First-principles data

Cs2GaBi [C2/c] was studied in PBE, where its net magnetization equals 0.00 μ_B/atom.
Sr3N2 [Immm] was studied in r2SCAN, where its net magnetization equals 0.00 μ_B/atom.